Q: What does G0W0 from r2SCAN (with r2SCAN's spin-orbit coupling added) give for Au2SO4 in I41/a?
A: The calculated smallest direct gap from G0W0 with spin-orbit coupling is 3.64 eV and the calculated G₀W₀+SOC gap difference E_g(direct) − E_g(fundamental) is 0.00 eV.

Q: What does G0W0 from r2SCAN (with r2SCAN's spin-orbit coupling added) give for iodine monobromide in Cmcm?
A: The calculated smallest direct gap from G0W0 with spin-orbit coupling is 2.99 eV and the calculated G₀W₀+SOC gap difference E_g(direct) − E_g(fundamental) is 0.10 eV.

Task: estimate the G0W0 from r2SCAN (with r2SCAN's spin-orbit coupling added) result for Tl₂SiSe₃ in P-1.
Answer: calculated smallest direct gap from G0W0 with spin-orbit coupling 2.59 eV and calculated G₀W₀+SOC gap difference E_g(direct) − E_g(fundamental) 0.10 eV

Task: estimate the G0W0 from r2SCAN (with r2SCAN's spin-orbit coupling added) result for LiLaTe2 in R-3m.
Answer: calculated smallest direct gap from G0W0 with spin-orbit coupling 2.80 eV and calculated G₀W₀+SOC gap difference E_g(direct) − E_g(fundamental) 1.15 eV

Task: estimate the G0W0 from r2SCAN (with r2SCAN's spin-orbit coupling added) result for CsRbAu2 in R-3m.
Answer: calculated smallest direct gap from G0W0 with spin-orbit coupling 3.84 eV and calculated G₀W₀+SOC gap difference E_g(direct) − E_g(fundamental) 0.02 eV

Q: What does G0W0 from r2SCAN (with r2SCAN's spin-orbit coupling added) give for HgSiSe₃ in P4₂/mnm?
A: The calculated smallest direct gap from G0W0 with spin-orbit coupling is 2.60 eV and the calculated G₀W₀+SOC gap difference E_g(direct) − E_g(fundamental) is 0.09 eV.

Task: estimate the G0W0 from r2SCAN (with r2SCAN's spin-orbit coupling added) result for BaCdAs2O7 in P-1.
Answer: calculated smallest direct gap from G0W0 with spin-orbit coupling 5.62 eV and calculated G₀W₀+SOC gap difference E_g(direct) − E_g(fundamental) 0.08 eV

Q: What does G0W0 from r2SCAN (with r2SCAN's spin-orbit coupling added) give for sodium iodate in R3c?
A: The calculated smallest direct gap from G0W0 with spin-orbit coupling is 4.89 eV and the calculated G₀W₀+SOC gap difference E_g(direct) − E_g(fundamental) is 0.00 eV.